Simulation summary

formula	symmetry	system	theory	result
rhombohedral ZnSnBi2	R3m	-	PET-OMat-S (machine-learned potential)	atomic volume 36 Å^3/atom
monoclinic Sc2In3Al3N8	Cm	-	HSE	calculated widest DOS gap near the Fermi level EF 2.720 eV; calculated energy gap between occupied and unoccupied states 2.720 eV
B2 RuAl	Pm-3m	Pt substituting for Ru, 1 in 16	r²SCAN	cell parameter a 2.985 Å; average nearest-neighbor distance at the 8-coordinate dopant site 2.626 Å; relative change in volume per atom 0.230 %
rhombohedral Al2PAs	R3m	-	GGA-PBE	speed of sound (shear waves, polycrystal) 3.798 km/s; Debye characteristic temperature from elastic data 447.0 K
4H-Cu	P63/mmc	(0001) surface, 10.3 Å film	RPBE	DOS near EF (about ±0.2 eV) 0.329 states/eV per atom
PbSe	-	(001) film, about 9 Å thick, with Mg for the outermost Pb	MS2	EA 4.5 eV
tetragonal CsAgO	I4/mmm	P atom occupying an O lattice site (P(O)), 1 in 12	LDA	total magnetic moment per cell 1 μ_B; largest local magnetic moment (spin contribution) 0.703 μ_B
(110) CdTe surface	-	11.5 Å film	GGA-PBE	surface energy σ 0.3 J/m²